When Nb₃N (111) (Pnma, orthorhombic) is calculated with LDA, the specific surface energy is 2.9 J/m^2.

We ran r2SCAN+rVV10 on Ga₃BN₄ (111̄) (Cm, monoclinic) and found that its specific surface energy is 1.6 J/m^2.

When W₁₇TaZn₁₈N₃₆ (101̄0) (P6̄m2, hexagonal) is calculated with r²SCAN, the specific surface energy is 2.4 J/m^2.

We ran r²SCAN on Al₄CoFe₃ (321) (I4/mmm, tetragonal) and found that its specific surface energy is 2.2 J/m^2.

We ran r²SCAN on B19 PdTi (001) (Pmma, orthorhombic) and found that its specific surface energy is 1.7 J/m^2.

When ordered SbTe₀.₅Se₂.₅ (100) (Cmcm, orthorhombic) is calculated with r2SCAN+rVV10, the specific surface energy is 0.2 J/m^2.

We ran r²SCAN on the (110) surface of La20Ag3AuS32 (I-4) and found that its specific surface energy is 0.6 J/m^2.

When TaFeSr₂O₆ (001) (P2₁/c, monoclinic) is calculated with r2SCAN+U, the specific surface energy is 1.3 J/m^2.

We ran GGA-PBEsol on Zr₆As₂O (001) (C2/m, monoclinic) and found that its specific surface energy is 2.0 J/m^2.

When Cu₂ThGe₂ (401̄) (C2/m, monoclinic) is calculated with r²SCAN, the specific surface energy is 0.9 J/m^2.

When SnZnSrSe₄ (210) (Fdd2, orthorhombic) is calculated with r2SCAN+rVV10, the specific surface energy is 0.5 J/m^2.

When the (210) surface of BaIBr (Pnma) is calculated with r2SCAN+rVV10, the specific surface energy is 0.4 J/m^2.

We ran r2SCAN+rVV10 on Cr₂VC₂ (001) (Cmcm, orthorhombic) (no spin) and found that its specific surface energy is 2.9 J/m^2.

We ran r²SCAN on CeNaSe₂ (101̄7) (R3̄m, rhombohedral) and found that its specific surface energy is 0.4 J/m^2.

We ran r2SCAN+rVV10 on the (101) surface of Na7Al2Sb5 (P21/m) and found that its specific surface energy is 0.5 J/m^2.

When double perovskite LuLiCs₂Cl₆ (100) is calculated with r²SCAN, the specific surface energy is 0.2 J/m^2.

When Mn (100) (P4₁32, cubic) is calculated with r²SCAN, the specific surface energy is 1.9 J/m^2.

When the (21-31) surface of Ac3Pt5 (P-62m) is calculated with r²SCAN, the specific surface energy is 1.1 J/m^2.

When the (141) surface of CuHg2Te3 (Imm2) is calculated with r2SCAN+rVV10, the specific surface energy is 0.4 J/m^2.

When CsCl-type BePd (100) is calculated with r²SCAN, the specific surface energy is 1.9 J/m^2.

We ran r²SCAN on MgAg₂SiTe₄ (101) (I4̄, tetragonal) and found that its specific surface energy is 0.3 J/m^2.

We ran r²SCAN on the (111) surface of TbMgNi (Cmcm) (no spin) and found that its specific surface energy is 1.1 J/m^2.

We ran r²SCAN on Ir₄Sc₁₁ (111) (Fm3̄m, cubic) and found that its specific surface energy is 1.5 J/m^2.

We ran r2SCAN+rVV10 on GaCu₂Sc₃ (011̄1) (P3̄m1, trigonal) and found that its specific surface energy is 1.6 J/m^2.